[rSCAN] MnCo2Fe3 in P-3m1: computed band gap = 0.00 eV
[DFT-HSE06] ScAuZnAl, (110)-cut slab, approximately 9 Å thick, with Hg on the outermost Zn sites: computed band gap = 0.00 eV
[DFT-r2SCAN] (10-10)-oriented ScAg3Zn2 surface in P63/mmc, t_film = 3.9 Å: computed band gap = 0.00 eV
[HISS+SOC] Ca2PdAu, (010)-cut slab, slab thickness of about 9 Å, surface indexed in the ordered cell: computed band gap = 0.00 eV
[DFT-PBEsol] Hf2C in R-3m, (11-20) surface, 6.5 Å film: computed band gap = 0.00 eV
[DFT-r2SCAN] Ni6GaAl5 in Cmmm: computed band gap = 0.00 eV
[DFT-HSE06] (100)-oriented Rb2UO4 surface in I4/mmm, t_film = 10.8 Å: computed band gap = 2.76 eV
[r2SCAN+SOC] PtCu3 in I4/mmm: computed band gap = 0.00 eV [observed: PtCu3 (disordered fcc (A1), Fm-3m): band gap 0 eV (metallic, no gap)]
[DFT-r2SCAN] Fe4CoPd2Cu in P4/mmm: computed band gap = 0.00 eV
[HISS] YCoAl2, (001) film, about 14 Å thick, with Ga for the outermost Al: computed band gap = 0.00 eV
[DFT-HSE06] CaCuAuSiSe4 in C2 (remark: doubtful: the k-points may have missed a band edge, or a crossing of bands): computed band gap = 0.93 eV
[r2SCAN+D3(BJ)] (110)-oriented NbRh4Al5 surface in P4/mmm, t_film = 4.2 Å: computed band gap = 0.00 eV
[HISS] Co2AgSn4 in R-3m, (10-11) surface, 3.6 Å film: computed band gap = 0.00 eV
[SCAN] Ta3Pt in Pm-3n: computed band gap = 0.00 eV [observed: band gap 0 eV (A15, a metal, no gap)]
[DFT-r2SCAN] (10-10)-oriented ZrCoZn surface in P-62m, t_film = 17.6 Å: computed band gap = 0.00 eV
[DFT-HSE06] (100)-oriented Ga3NAsSb surface in Imm2, t_film = 5.6 Å: computed band gap = 0.31 eV
[SOGGA] (110)-oriented Ga7Al3 surface in C2/m, t_film = 15.3 Å: computed band gap = 0.00 eV
[DFT-PBEsol] (110)-oriented MoPt3 surface in Pmmm, t_film = 9.0 Å: computed band gap = 0.00 eV
[DFT-HSE06] In2Ga2BAs5 in I-4m2: computed band gap = 0.60 eV
[DFT-r2SCAN] Ba3Sr3Ge2O2 in R-3m: computed band gap = 0.00 eV
[DFT-PBEsol] Sr2Sb2O7 in Cmc21: computed band gap = 0.00 eV [observed: Sr2Sb2O7 (weberite, Imma): band gap 4.0 eV]
[DFT-HSE06] (11-20)-oriented Ag6Cu surface in R-3, t_film = 7.5 Å: computed band gap = 0.00 eV
[DFT-PBEsol] (100)-oriented LaSc2Ga4 surface in Immm, t_film = 6.1 Å: computed band gap = 0.00 eV
[DFT-PBEsol] (100)-oriented Co4Ni5 surface in I4/mmm, t_film = 11.0 Å: computed band gap = 0.00 eV
[SOGGA] TiMnAl2 in P4/mmm, (110) surface, 7.8 Å film: computed band gap = 0.00 eV
[HISS] ScCoC2 in P4/nmm: computed band gap = 0.00 eV
[DFT-HSE06] Mg2LaY2 in Cmcm: computed band gap = 0.00 eV
[r2SCAN+SOC] (311)-oriented body-centered cubic Au surface, t_film = 12.2 Å: computed band gap = 0.00 eV [observed: bulk Au (Fm-3m): band gap 0 eV (a metal, no gap)]
[DFT-HSE06] ZnCd4Se2Te3 in Cm: computed band gap = 1.22 eV
[DFT-r2SCAN] Nb12TaMo3 in Amm2: computed band gap = 0.00 eV
[DFT-r2SCAN] SrTaNO2 in Pmc21: computed band gap = 1.52 eV [observed: SrTaNO2 (I4/mcm): band gap 2.1 eV]
[SG4] Mg4Zn3CdS8 in P1: computed band gap = 2.33 eV